- Si(001)-(2×1):H surface (termination intact outside the sites involved), band of the antisymmetric deformation of SiH3 bonded to Ge (2 modes per cell) at the reacting site after the step SiH3Cl(g) → SiH3* + Cl* (at neighbouring atoms of two dimers in one row (bare Ge and bare Ge)), computational cell 2.4 nm² in area: r2SCAN+rVV10 (remark: the product may have lower forms) harmonic wavenumber of the band's lowest mode 929 cm-1, harmonic wavenumber of the band's highest mode 942 cm-1
- regular Si-O bond near the interface of nitrided SiO2 on 4H-SiC(11-20), 0.7 Å into the amorphous SiO2 from interface 1, total charge 0, reaction: Si-O + HF → Si-F + H-O: r2SCAN+rVV10 (remark: one path at one site in one model; an end point may not be fully relaxed; not checked against measurements) forward barrier 1.11 eV, reverse barrier 0.17 eV, reaction energy (final less initial state) 0.95 eV
- β-Si3N4 (space group P63/m), C on Si's site next to O on N's site, charge -1, C1 symmetry, atom: the defect's O, with 2 Si as neighbours: r²SCAN on-site force constant (stiffest axis, with all other atoms held) 50.2 eV/Å², on-site force constant (middle axis, with all other atoms held) 14.8 eV/Å², on-site force constant (softest axis, with all other atoms held) 5.99 eV/Å²
- oxidative attack of H2O2 on the Si–Si bond of SiH2(OH)–SiH3 (a cluster representing silicon) in water, 3 extra explicit H2O, [etchant] = 1 M, multistep oxidation pathway: DLPNO-CCSD(T)/CBS//B3LYP-D4 plus ωB97M-V/SMD solvation (remark: this method missed its lab check) Gibbs energy of the reactant complex relative to the separated reactants (25 °C) 25.6 kJ/mol, Gibbs energy of the first transition state relative to the separated reactants (Si-O forms and 2 H transfers, 25 °C) 91.3 kJ/mol, Gibbs energy of the first intermediate relative to the separated reactants (adduct, 25 °C) 83.4 kJ/mol, Gibbs energy of the second transition state relative to the separated reactants (2 H transfers, 25 °C) 90.4 kJ/mol, Gibbs energy of the second intermediate relative to the separated reactants (adduct, 25 °C) 42.9 kJ/mol, Gibbs energy of the third transition state relative to the separated reactants (Si-O forms, Si-Si breaks, O-O breaks and H transfer, 25 °C) 84.5 kJ/mol
- gaseous TaCl4, name: tantalum tetrachloride: binary-encounter-Bethe (BEB) theory on Hartree-Fock orbitals with an ωB97M-V threshold (remark: not checked against measurements; Hartree-Fock's electronic state may differ from DFT's) total electron-impact ionization cross section at 8 eV 0.0233 Å², total electron-impact ionization cross section at 10 eV 0.233 Å², total electron-impact ionization cross section at 12 eV 0.425 Å², total electron-impact ionization cross section at 15 eV 1.48 Å², total electron-impact ionization cross section at 20 eV 5.50 Å², total electron-impact ionization cross section at 30 eV 10.7 Å²
- gas-phase reaction MoOCl4 + B(OH)(OSiH3)2 → MoO(OB(OSiH3)2)Cl3 + HCl, second reactant: a molecular model of boron's hydroxyl; surface modeled: silica: PW6B95-D3(BJ)//ωB97X-D3(BJ) (remark: not checked against measurements) reaction enthalpy at 298 K -7.3 kJ/mol
- gas-phase reaction WO2F2 + SiH4 → WO2HF + SiH3F: ωB97M(2)//PBE0-D3(BJ) (remark: not checked against measurements) reaction enthalpy at 298 K 2.2 kJ/mol
- peroxide defect formed by hole self-trapping (charge state +2) in amorphous In-Ga-Zn-O (In:Ga:Zn = 1:4:1), on atoms within a few Å of an O site at the VBM, initially bonded to Ga (1.80 Å), In (2.07 Å) and Zn (2.09 Å): r²SCAN (remark: a learned potential made the glass; not checked against measurements, and a related check on crystals missed; a single hole may be bound too weakly; one site in one model; includes a lasting rearrangement of the glass) transition level below conduction band (+2/+1) 1.37 eV, transition level above valence band (+2/+1) 0.41 eV
- gaseous GaCl(OEt), name: chloro(ethoxo)gallium: r2SCAN-D4//ωB97X-D3(BJ) (remark: not checked against measurements) vertical ionization energy 8.63 eV, adiabatic ionization energy 7.63 eV, vertical electron affinity 1.84 eV, adiabatic electron affinity 2.56 eV, anion vertical detachment energy 3.14 eV
- (Sc, Ta)-codoped t-Hf0.5Zr0.5O2 (P42/nmc) with dopants on 3.12% and 3.12% of cation sites, respectively, σ = 0, single SQS configuration, Hf15Zr15ScTaO64: r2SCAN+rVV10 mean Bader charge of Sc 2.14 e, mean Bader charge of Hf 2.74 e, mean Bader charge of Zr 2.70 e, mean Bader charge of Ta 3.01 e, mean Bader charge of O -1.36 e
- BAs (space group F-43m), intrinsic stacking fault on (111), under 3% tensile strain along the plane's normal, counting the work against that constant stress: PBEsol on r2SCAN geometries (remark: not checked against measurements) fault energy -3.4 mJ/m²
- fifth transition state in the aqueous cleavage of the Si-N bond of Si(NH2)2(OH)-NHSiH3 (a cluster model of silicon nitride) by F⁻ with NH4⁺, 3 further explicit waters, etchant at 1 mol/L, its parts already together, associative path; at this point: Si-N breaks: ωB97M-V/SMD//B3LYP-D4 Si-N Wiberg bond order (bond to the leaving group) 0.20, intrinsic atomic orbital charge on the central Si 1.82 e, intrinsic atomic orbital charge on the leaving N -0.97 e
- [1-10]-tilt symmetric (114) grain boundary in WSi2 (C11b structure): LAK + Landauer transport (remark: the same calculation in r2SCAN missed its lab check on pure metals' clean boundaries; sensitive to the cell, as the crystal has few channels) specific resistance 7.64 fΩ m², mean electron reflection probability 52.8 %, Landauer conductance per area 0.06910 ×10¹⁵ S/m²
- B3 aluminum arsenide, complex formed by a vacancy on the As sublattice and H in an interstitial position, lowest-energy structure taken separately for each charge: r²SCAN (remark: not checked against measurements) relaxation volume (charge +2, Fermi level at the valence band top) 7.9 Å³, relaxation volume (charge +2, Fermi level at the conduction band bottom) 1.6 Å³, slope of the formation energy with tensile biaxial strain in the (001) plane (charge +2, Fermi level at the valence band top) -39 meV/%, slope of the formation energy with tensile strain under uniaxial stress along [110] (charge +2, Fermi level at the valence band top, minimum over orientations) -25 meV/%, slope of the formation energy with tensile strain under uniaxial stress along [110] (charge +2, Fermi level at the valence band top, maximum over orientations) -14 meV/%
- α-quartz silica, Fe in an interstitial position, overall spin moment 4 μB when the defect charge is +2, 3 μB when it is +1: HSE (remark: the carrier changes its orbital on the way; a real capture probably passes through an excited state; one vibration describes it poorly; such barriers missed their lab check, and real ones can be far lower) Marcus capture barrier (electron capture at charge +2) 1.99 eV, Marcus capture barrier (hole capture at charge +1) 1.46 eV
- Si–Si bond rupture in aqueous medium with HCl as the etching species (silicon represented by the cluster Si(SiH3)F2–SiH3), with 3 extra water molecules treated explicitly, 1 mol L⁻¹ preassembled etchant, via an associative pathway: DLPNO-CCSD(T)/CBS//B3LYP-D4 plus ωB97M-V/SMD solvation (remark: this method missed its lab check; the change with temperature is unreliable) log10 of the Eyring rate per bond in s⁻¹ (80 °C, 1 mol/L of preassociated etchant) -6.9
- a parallel bilayer of MoS2 sliding from AbA BcB to AbA CaC stacking, at +2% biaxial strain, sites lettered from the bottom, anions in capitals: optB86b-vdW (remark: not checked against measurements) lattice constant (fixed at the lone layer's with this strain) 3.224 Å, change in the electrostatic potential step (vacuum above minus below) 132.0 mV, switchable 2D polarization (half the magnitude of the change in the vertical dipole per area) 0.584 pC/m, 2D elastic constant C11 of one layer 120.0 N/m, 2D elastic constant C12 of one layer 28.8 N/m
- V_O with NH added, near the amorphous HfO2/amorphous In2O3 interface, 2.0 Å from interface 1 on the amorphous HfO2 side: HSE (remark: one site in one model; a lower structure may be missing; not checked against measurements) binding energy (positive if bound) relative to a free NH radical (Fermi level at the CBM of amorphous In2O3) 2.77 eV
- oxygen vacancy (V_O) in low-density amorphous InGaZnO4 (ρ = 4.75 g/cm³), mean across samples, E_F at CBM, reservoir ½O2: HISS (remark: a learned potential made the glass; not checked against measurements) formation energy at the most stable site (charge +2) 3.64 eV, formation energy at the most stable site (charge 0) 2.74 eV
- threefold-coordinated Si with two O and one Si neighbours and an unpaired dangling bond, near the SiO2/Si(110) interface, 1.4 Å into the amorphous SiO2 from interface 1, total charge 0, reaction: Si• + H2O → Si-OH + H: HISS (remark: one path at one site in one model; the released atom ends up bonded, not free; an end point may not be fully relaxed; the path dips below its start; not checked against measurements) reaction energy (final less initial state) -0.52 eV
- aniline adsorbed on clean Cu(100), molecularly adsorbed at 0.99 per nm²: r2SCAN+rVV10 shortest bond from adsorbate C to surface Cu 2.18 Å, shortest bond from adsorbate N to surface Cu 2.23 Å, largest change in C-C bond length on adsorption 0.039 Å, largest change in C-N bond length on adsorption 0.018 Å
- free pair of neutral lithium and nickel atoms, classical trajectories on the repulsive branch of the lowest potential curve found, at the stated c.m. energy: scalar-relativistic r2SCAN (remark: not checked against measurements) momentum-transfer cross section (at 100 eV) 1.41 Å², momentum-transfer cross section (at 300 eV) 0.729 Å², momentum-transfer cross section (at 1000 eV) 0.301 Å², momentum-transfer cross section (at 3000 eV) 0.117 Å²
- SiMe3Cl adsorbed on bare monoclinic WO3(001), molecularly adsorbed at 0.92 per nm²: r2SCAN+rVV10 deformation energy of the surface 0.12 eV, deformation energy of the adsorbate 0.07 eV, interaction energy of the deformed adsorbate and surface -0.99 eV, nonlocal dispersion term of the adsorption energy -0.44 eV
- phenol adsorbed on bare anatase TiO2(101), molecularly adsorbed at 0.86 per nm²: r2SCAN+rVV10 adsorption energy (negative if bound) -1.18 eV
- gas-phase reaction Al(Me-amd)3 + H2O → Al(OH)(Me-amd)2 + HMe-amd, Me-amd: N,N'-dimethylacetamidinato: ωB97M-V//PBE0-D3(BJ) (remark: not checked against measurements) reaction enthalpy at 298 K 4.6 kJ/mol, Gibbs energy of reaction at 298 K and 1 bar -7 kJ/mol, Gibbs energy of reaction at 500 K and 1 bar -18 kJ/mol, Gibbs energy of reaction at 700 K and 1 bar -29 kJ/mol
- monoclinic HfO2, space group P21/c, in-plane lattice fixed to the polar phase's (001) plane at 0% biaxial strain, most stable orientation of this phase: r2SCAN+rVV10 density 10.277 g/cm³, effective polar phonon frequency 347 cm-1
- (Lu, F) co-doped anatase TiO2 (1 Lu_Ti + 1 F_O in 8 f.u.), lowest arrangement found, stress-free, space group Cmm2, the ideal anatase cell's axes a ≤ b, single domain at 0 K and fixed strain: r2SCAN+rVV10 with PBEsol's Born charges and ε∞ (remark: this method missed its lab check; the cell is polar, so this may be a frozen ferroelectric's response) permittivity between fields of ±1 MV/cm (along b) 96.6, polarization induced by 1 MV/cm (along b) 8.47 μC/cm², energy density stored at 1 MV/cm (along b) 3.83 J/cm³
- amorphous Ga2O3, O vacancy (charge +1; the missing O was bonded to 3 Ga; nearest metals Ga at 1.7 Å, Ga at 2.1 Å, Ga at 2.4 Å, Ga at 2.6 Å and Ga at 3.3 Å): HSE06 on r2SCAN geometries (remark: not checked against measurements; a learned potential made the glass; this form is never the stable one in HSE06) standard deviation of the whole ESR pattern from In, Ga and H hyperfine splittings 117.8 mT, standard deviation of the whole ESR pattern from In, Ga and H hyperfine splittings (without the nucleus that adds most) 5.6 mT, participation ratio of the spin (as a share of a cell of about 180 atoms) 0.023
- the reaction Ta(C2H5)Br4* + H* → TaBr4* + C2H6* on Al-terminated Al3Ta(110): harmonic transition-state theory on optB88-vdW//rev-vdW-DF2 (remark: the same calculation in rev-vdW-DF2 missed its lab check on barriers; a lower minimum lies just before the saddle) log10 of the forward rate constant in s⁻¹ (200 °C, per site at unit coverages) 9.5, log10 of the forward rate constant in s⁻¹ (300 °C, per site at unit coverages) 10.1, log10 of the forward rate constant in s⁻¹ (400 °C, per site at unit coverages) 10.6
- NH3 on the unhydroxylated, clean rutile SnO2(110) slab, molecularly adsorbed at 0.78 per nm²: ωB97M-V//r2SCAN+rVV10 (remark: depends on the slab's thickness) adsorption energy (negative if bound) -2.01 eV
- aqueous reaction H3PO4 + H6O9Si3 (SMILES O[Si]1(O)O[Si](O)(O)O[Si](O)(O)O1) → Si(OH)2(OP(O)(OH)2)(OSi(OH)2(OSi(OH)3)), undissociated solutes at 1 mol L⁻¹ in pure water, no explicit solvent molecules: DLPNO-CCSD(T)/CBS//B3LYP-D4 plus ωB97M-V/SMD solvation (remark: checked against only a few measurements) Gibbs energy of reaction at 25 °C 8.6 kJ/mol
- monoclinic zirconium dioxide (space group P2_1/c), complex formed by F in an interstitial position and H in an interstitial position, charge +1, C1 symmetry, local vibrational mode: the 2nd highest of 2, a bend or wag of H across its bond to O: r²SCAN share of the mode's kinetic energy (on the defect's H) 0.83, share of the mode's kinetic energy (on an O 0.97 Å from the defect's H) 0.09